Computed values

amorphous SiO2 with 4.1 OH groups/nm², C atom (bonded to H and 2 C; one of 4 alike) of intact adsorbed MgCp2, at a coverage of 0.69/nm² | PBEsol ΔSCF on r2SCAN+rVV10 geometries (remark: not checked against measurements; one small patch, and a learned potential made the glass; the surface is metastable, as it has a lower form; partly dissociated, with a bond stretched by over 18%) | C 1s XPS chemical shift vs. C bonded to H, 2 C and Mg in gaseous Cp2Mg -1.25 eV
Si0.5Ge0.5(100)-(2×1):H with one H per dimer atom, C atom (in C12H15Ru; bonded to 2 H and 2 C; one of 2 alike) of reacted (benzene)(1,3-cyclohexadiene)ruthenium (turned into C12H15Ru (with H from the slab, on Si)), at a coverage of 0.82/nm² | PBEsol ΔSCF on r2SCAN+rVV10 geometries (remark: not checked against measurements; one random arrangement of the alloy; other products may be lower) | core-level C 1s binding-energy shift (relative to C bonded to 2 H and 2 C in gaseous Ru(C6H6)(chd)) -0.15 eV
half-monolayer (2×1) phase of O in triply coordinated sites on Mo(110), C atom (bonded to 2 H and 2 C; one of 2 alike) of intact adsorbed BuOH, at a coverage of 0.89/nm² | PBEsol ΔSCF on r2SCAN+rVV10 geometries (remark: not checked against measurements; the hole is probably overscreened in this small cell) | core-level C 1s binding-energy shift (relative to C bonded to 2 H and 2 C in gaseous BuOH, 1.52 and 1.52 Å from its heavy neighbours, after adding the adsorbate-free surface's work function) -0.19 eV
bare Ru(0001), C atom (in CH3S; bonded to 3 H and S) of reacted MeSH (split into CH3S (on Ru) and H (on Ru)), coverage 0.99 per nm² | RPBE ΔSCF on r2SCAN+rVV10 geometries (remark: not checked against measurements; other products may be lower) | core-level C 1s binding-energy shift (relative to C bonded to 3 H and S in gaseous MeSH, after adding the adsorbate-free surface's work function) -1.79 eV
hydroxyl-covered monoclinic HfO2(-111) with OH densities of 2.3 nm⁻² (terminal) and 2.3 nm⁻² (bridging), C atom (in C9H24HfN3; bonded to 3 H and N; one of 3 alike) of the adsorbed product of the step O-H* + Hf(NEtMe)4 → O-Hf(NEtMe)3* + HNEtMe, at a coverage of 0.76/nm² | HSE06 ΔSCF on r2SCAN+rVV10 geometries (remark: not checked against measurements; the product may have lower forms) | ΔBE(C 1s) relative to C bonded to 3 H and 1 N in Hf(NEtMe)4(g) -0.05 eV
amorphous Al2O3 with 7.2 OH groups/nm², C atom (bonded to H and 2 C; one of 5 alike) of intact adsorbed aniline, at a coverage of 0.90/nm² | r2SCAN ΔSCF on r2SCAN+rVV10 geometries (remark: not checked against measurements; one small patch, and a learned potential made the glass; the surface is metastable, as it has a lower form) | core-level C 1s binding-energy shift (relative to C bonded to H and 2 C in gaseous aniline, 1.39 and 1.40 Å from its heavy neighbours) 0.33 eV | initial-state part of the C 1s shift (relative to C bonded to H and 2 C in gaseous aniline, 1.39 and 1.40 Å from its heavy neighbours) 1.14 eV | final-state (screening) part of the C 1s shift (relative to C bonded to H and 2 C in gaseous aniline, 1.39 and 1.40 Å from its heavy neighbours) -0.81 eV
Si(100)-(2×1) with two F atoms per dimer, one at each end, C atom (in CO; bonded to O, and to 2 Si of the surface) of reacted CO (inserted into a surface Si-Si bond), at a coverage of 0.85/nm² | HSE06 ΔSCF on r2SCAN+rVV10 geometries (remark: not checked against measurements; other products may be lower; less sure, as electrons probably drifted into a level that the hole pulls down) | C 1s core-electron binding energy shift (ΔCEBE) relative to C bound to O in an isolated CO molecule -4.57 eV
carbon (C) (Fd-3m), O-Ge pair (O_C–Ge_C), charge 0, atom: C with 3 C at 1.48 to 1.57 Å and 1 Ge at 2.27 Å, 2.2 Å from the defect | r2SCAN ΔSCF (remark: such values missed their lab check) | C 1s binding energy shift with respect to the pristine bulk -2.55 eV | initial-state term of ΔE_B(C 1s) (defective minus perfect crystal) -2.12 eV | screening contribution to the C 1s binding-energy shift with respect to the pristine crystal -0.43 eV
clean (100)-oriented MgO surface, C atom (bonded to 3 H and C; one of 2 alike) of intact adsorbed ZnEt2, at a coverage of 0.71/nm² | HSE06 ΔSCF on r2SCAN+rVV10 geometries (remark: not checked against measurements) | core-level C 1s binding-energy shift (relative to C bonded to 3 H and C in gaseous ZnEt2) -1.34 eV
bare (111)-oriented iridium surface, C atom (in C14H17Ru; bonded to 2 H and 2 C; one of 2 alike) of the adsorbed product of the step Ru(EtCp)2 → C14H17Ru* + H* (Ru(EtCp)2 dissociates at a C-H bond of an ethyl's CH3), at a coverage of 0.98/nm² | r2SCAN ΔSCF on r2SCAN+rVV10 geometries (remark: not checked against measurements; the product may have lower forms) | core-level C 1s binding-energy shift (relative to C bonded to 2 H and 2 C in gaseous Ru(EtCp)2, after adding the adsorbate-free surface's work function) -0.45 eV | initial-state part of the C 1s shift (relative to C bonded to 2 H and 2 C in gaseous Ru(EtCp)2, after adding the adsorbate-free surface's work function) 1.32 eV | final-state (screening) part of the C 1s shift (relative to C bonded to 2 H and 2 C in gaseous Ru(EtCp)2, after adding the adsorbate-free surface's work function) -1.77 eV
clean (110)-oriented RuAl surface, C atom (bonded to 3 H and N; one of 4 alike) of intact adsorbed SiH2(NMe2)2, at a coverage of 1.00/nm² | PBEsol ΔSCF on r2SCAN+rVV10 geometries (remark: not checked against measurements; at best metastable, as a reacted form is lower) | core-level C 1s binding-energy shift (relative to C bonded to 3 H and N in gaseous SiH2(NMe2)2, after adding the adsorbate-free surface's work function) -1.35 eV
bare W(110), C atom (bonded to 2 C and S, and to W of the surface) of intact adsorbed PhSH, coverage 0.88 per nm² | RPBE ΔSCF on r2SCAN+rVV10 geometries (remark: not checked against measurements; at best metastable, as a reacted form is lower) | core-level C 1s binding-energy shift (relative to C bonded to 2 C and S in gaseous PhSH, after adding the adsorbate-free surface's work function) -1.64 eV